Simulation summary

[LC-ωPBE-D3(BJ)/SMD//B3LYP-D4] Hf–O bond cleavage in Hf(OH)₃-OHf(OH)₃ (a cluster model of HfO₂) by F⁻ in aqueous solution, 1 further explicit water, etchant at 1 mol/L, a path on which the metal first binds the new group (remark: this method missed its lab check; the change with temperature is unreliable; the metal has fewer neighbors than in many solids, so may react far more easily than its film; the metal may hold too few waters; with so few waters the separated reactants lie too high, so the etchant seems too reactive; ωB97M-V's barriers on metals are below measured ones; forms with a further bridge, which can be much lower, were left out): log10 of the per-bond transition state theory rate in s⁻¹ at 80 °C in 1 M etchant = 3.2
[r2SCAN-D4/SMD//B3LYP-D4] the aqueous cleavage of the Si-N bond of Si(OSiH3)2(OH)-NHSiH3 (a cluster model of silicon oxynitride) by HF, 3 further explicit waters, etchant at 1 mol/L, associative path (remark: this method missed its lab check; the change with temperature is unreliable; ωB97M-V's Si-N barriers are far below those from measured etch rates): log10 of the per-bond transition state theory rate in s⁻¹ at 80 °C in 1 M etchant = 4.1
[ωB97M-V/C-PCM//B3LYP-D4] aqueous cleavage of the As-O bond of As(OH)2-OAs(OH)2 (a cluster model of the native oxide of a III-V compound of As) by HCl, explicit solvation by 3 extra waters, 1 molar etchant in preassociated form, direct channel, not via an adduct (remark: this method missed its lab check; the change with temperature is unreliable): log10 of the Eyring rate constant per bond (s⁻¹) at 80 °C and 1 M preassociated etchant = 4.3
[ωB97M-V/C-PCM//B3LYP-D4] Si–Ge bond cleavage in SiHF₂-GeH₃ (a cluster model of SiGe) by F⁻ in aqueous solution, with 3 extra explicit water molecules and 1 M etchant, via an associative route (remark: this method missed its lab check; the change with temperature is unreliable; ωB97M-V's barriers for Ge and SiGe are far above those from measured etch rates): log10 of the per-bond transition state theory rate in s⁻¹ at 80 °C in 1 M etchant = 6.1
[LC-ωPBE-D3(BJ)/SMD//B3LYP-D4] the aqueous cleavage of the Si-Si bond of Si(SiH3)(OH)2-SiH3 (a cluster model of silicon) by HF with acetic acid, 3 further explicit waters, etchant at 1 mol/L, its parts already together, associative path (remark: this method missed its lab check; the change with temperature is unreliable): log10 of the Eyring rate constant per bond (s⁻¹) at 80 °C and 1 M preassociated etchant = -0.9
[r2SCAN-D4/SMD//B3LYP-D4] Si–N bond-breaking reaction between OH⁻ and SiF₂-NH in the Si3N4 model ring SiF₂NH(SiH₂NH)₂ under aqueous conditions, with 3 extra explicit water molecules and 1 M etchant, via an associative route (remark: this method missed its lab check; the change with temperature is unreliable; ωB97M-V's Si-N barriers are far below those from measured etch rates): log10 of the per-bond transition state theory rate in s⁻¹ at 80 °C in 1 M etchant = 3.9
[r2SCAN-D4/SMD//B3LYP-D4] aqueous-phase splitting of the Ga(OH)₂(H₂O)-OZn(OH)(H₂O)₂ cluster at its Ga-O linkage by HF (model for IGZO, ITO and other In, Ga, Zn or Sn oxides), 3 additional explicit H₂O, etchant at 1 mol L⁻¹, path starting with binding of the new group at the metal center (remark: this method missed its lab check; the change with temperature is unreliable; the metal has fewer neighbors than in many solids, so may react far more easily than its film; the metal may hold too few waters; ωB97M-V's barriers on metals are below measured ones; forms with a further bridge, which can be much lower, were left out): log10 of the per-bond transition state theory rate in s⁻¹ at 80 °C in 1 M etchant = 8.9
[LC-ωPBE-D3(BJ)/SMD//B3LYP-D4] Si–N bond-breaking reaction of Si(NH₂)₃-NH₂ (a cluster representing silicon nitride) with HF and H₃PO₄ in water, with 3 extra water molecules treated explicitly, 1 mol L⁻¹ preassembled etchant, via an associative pathway (remark: this method missed its lab check; the change with temperature is unreliable; ωB97M-V's Si-N barriers are far below those from measured etch rates): log10 of the Eyring rate constant per bond (s⁻¹) at 80 °C and 1 M preassociated etchant = -4.1, log10 of the Eyring rate constant per bond (s⁻¹) at 160 °C and 1 M preassociated etchant = -0.7
[ωB97M-V/C-PCM//B3LYP-D4] the aqueous cleavage of the Si-N bond of Si(NH2)2F-NHSiH3 (a cluster model of silicon nitride) by acid hydrolysis with H3O⁺, 2 further explicit waters, etchant at 1 mol/L, associative path (remark: this method missed its lab check; the change with temperature is unreliable; probably overstates the barrier, as another protonated group would leave first; another path, with a much lower barrier, may be taken instead; ωB97M-V's Si-N barriers are far below those from measured etch rates): log10 of the per-bond transition state theory rate in s⁻¹ at 80 °C in 1 M etchant = 5.8, log10 of the per-bond transition state theory rate in s⁻¹ at 160 °C in 1 M etchant = 6.7
[r2SCAN-D4/SMD//B3LYP-D4] Ge–Si bond cleavage in GeH(GeH₃)₂-SiH₃ (a cluster model of SiGe) by F⁻ in aqueous solution, 1 M etchant, +3 explicit H2O, direct reaction, no adduct formed (remark: this method missed its lab check; the change with temperature is unreliable; ωB97M-V's barriers for Ge and SiGe are far above those from measured etch rates): log10 of the per-bond transition state theory rate in s⁻¹ at 80 °C in 1 M etchant = -15.3
[r2SCAN-D4/SMD//B3LYP-D4] wet-etch step in which aqueous H₂F₃⁻ breaks the Si-Ge bond of the SiGe cluster model SiH₂(GeH₃)-GeH₃, with 3 extra explicit water molecules and 1 M etchant, via an associative route (remark: this method missed its lab check; the change with temperature is unreliable; ωB97M-V's barriers for Ge and SiGe are far above those from measured etch rates): log10 of the per-bond transition state theory rate in s⁻¹ at 80 °C in 1 M etchant = -1.5
[r2SCAN-D4/SMD//B3LYP-D4] reaction in which HO₂⁻ in water oxidizes the silicon–silicon bond of the Si model cluster Si(OH)₃-SiH₃, 1 further explicit water, etchant at 1 mol/L, multistep oxidation (remark: this method missed its lab check; the change with temperature is unreliable; with so few waters the separated reactants lie too high, so the etchant seems too reactive): log10 of the per-bond transition state theory rate in s⁻¹ at 80 °C in 1 M etchant = 9.4
[LC-ωPBE-D3(BJ)/SMD//B3LYP-D4] H₂O₂-induced Ge–Ge bond oxidation in a GeH(GeH₃)F-GeH₃ cluster modeling elemental Ge under aqueous conditions, explicit solvation by 3 extra waters, 1 molar etchant, oxidation in more than one elementary step (remark: this method missed its lab check; the change with temperature is unreliable; ωB97M-V's barriers for Ge and SiGe are far above those from measured etch rates): log10 of the per-bond transition state theory rate in s⁻¹ at 80 °C in 1 M etchant = -11.4
[r2SCAN-D4/SMD//B3LYP-D4] Si-H scission by HF₂⁻ (aq., SiH(GeH₃)₂-H cluster for SiGe), with 3 extra explicit water molecules and 1 M etchant, via an associative route (remark: this method missed its lab check; the change with temperature is unreliable): log10 of the per-bond transition state theory rate in s⁻¹ at 80 °C in 1 M etchant = 1.2
[r2SCAN-D4/SMD//B3LYP-D4] Si–O bond cleavage in Si(OH)₃-OSi(OH)F₂ (a cluster model of SiO₂) by HF in aqueous solution, with 3 extra explicit water molecules and 1 M etchant, via an associative route (remark: this method missed its lab check; the change with temperature is unreliable): log10 of the per-bond transition state theory rate in s⁻¹ at 80 °C in 1 M etchant = 7.0
[LC-ωPBE-D3(BJ)/SMD//B3LYP-D4] Si-O bond breaking on silicon (modeled by the cluster SiH(SiH₃)₂-OH) by an aqueous H₃PO₄ etchant, 1 M etchant, +3 explicit H2O, direct reaction, no adduct formed (remark: this method missed its lab check; the change with temperature is unreliable): log10 of the per-bond transition state theory rate in s⁻¹ at 80 °C in 1 M etchant = 3.2, log10 of the per-bond transition state theory rate in s⁻¹ at 160 °C in 1 M etchant = 3.2
[LC-ωPBE-D3(BJ)/SMD//B3LYP-D4] the aqueous cleavage of the Si-O bond of Si(CH3)(OH)2-OSi(OH)3 (a cluster model of a low-k organosilicate) by H3PO4, 3 further explicit waters, etchant at 1 mol/L, associative path (remark: this method missed its lab check; the change with temperature is unreliable): log10 of the per-bond transition state theory rate in s⁻¹ at 80 °C in 1 M etchant = -1.4, log10 of the per-bond transition state theory rate in s⁻¹ at 160 °C in 1 M etchant = -1.0
[LC-ωPBE-D3(BJ)/SMD//B3LYP-D4] Si-H scission by OH⁻ (aq., Si(GeH₃)₃-H cluster for SiGe), with 3 extra explicit water molecules and 1 M etchant, via an associative route (remark: this method missed its lab check; the change with temperature is unreliable): log10 of the per-bond transition state theory rate in s⁻¹ at 80 °C in 1 M etchant = -1.6
[ωB97M-V/C-PCM//B3LYP-D4] the aqueous cleavage of the Ge-Si bond of GeH2(SiH3)-SiH3 (a cluster model of SiGe) by HF2⁻ with NH4⁺, 3 further explicit waters, etchant at 1 mol/L, its parts already together, direct path with no adduct (remark: this method missed its lab check; the change with temperature is unreliable; ωB97M-V's barriers for Ge and SiGe are far above those from measured etch rates): log10 of the Eyring rate constant per bond (s⁻¹) at 80 °C and 1 M preassociated etchant = -13.8
[LC-ωPBE-D3(BJ)/SMD//B3LYP-D4] the aqueous cleavage of the Mo-O bond of MoO2(OH)-OMoO2OH (a cluster model of MoO3) by acetic acid, 3 further explicit waters, etchant at 1 mol/L, a path on which the metal first binds the new group (remark: this method missed its lab check; the change with temperature is unreliable; rough, as its top isn't a saddle; B3LYP-D4 and ωB97M-V disagree, so the saddle may be misplaced; the metal has fewer neighbors than in many solids, so may react far more easily than its film; the metal may hold too few waters; ωB97M-V's barriers on metals are below measured ones; forms with a further bridge, which can be much lower, were left out): log10 of the per-bond transition state theory rate in s⁻¹ at 80 °C in 1 M etchant = 3.5
[ωB97M-V/C-PCM//B3LYP-D4] the aqueous cleavage of the Si-N bond of Si(OH)2-NH in the ring Si(OH)2NH(SiH2NH)2 (a cluster model of silicon nitride) by HF2⁻, 3 further explicit waters, etchant at 1 mol/L, associative path (remark: this method missed its lab check; the change with temperature is unreliable; ωB97M-V's Si-N barriers are far below those from measured etch rates): log10 of the per-bond transition state theory rate in s⁻¹ at 80 °C in 1 M etchant = 1.3
[DLPNO-CCSD(T)/CBS//B3LYP-D4 plus ωB97M-V/SMD solvation] Ge-H bond scission by HF in GeH₂(GeH₃)-H (a Ge model cluster) in water, 1 M etchant, +3 explicit H2O, direct reaction, no adduct formed (remark: this method missed its lab check; the change with temperature is unreliable; ωB97M-V's barriers for Ge and SiGe are far above those from measured etch rates): log10 of the per-bond transition state theory rate in s⁻¹ at 80 °C in 1 M etchant = -13.3
[PBE0-D3(BJ)/SMD//B3LYP-D4] silicon nitride Si-N scission by HF₂⁻ with NH₄⁺ (aqueous, cluster model Si(NH₂)₃-NH₂), with 3 extra water molecules treated explicitly, 1 mol L⁻¹ preassembled etchant, via an associative pathway (remark: this method missed its lab check; the change with temperature is unreliable; ωB97M-V's Si-N barriers are far below those from measured etch rates): log10 of the Eyring rate constant per bond (s⁻¹) at 80 °C and 1 M preassociated etchant = 7.6
[LC-ωPBE-D3(BJ)/SMD//B3LYP-D4] oxidation of the Si–Si bond in the silicon cluster model SiH₂(OH)–SiH₂OH by aqueous peracetic acid, explicit solvation by 3 extra waters, 1 molar etchant, oxidation in more than one elementary step (remark: this method missed its lab check; the change with temperature is unreliable): log10 of the per-bond transition state theory rate in s⁻¹ at 80 °C in 1 M etchant = -1.8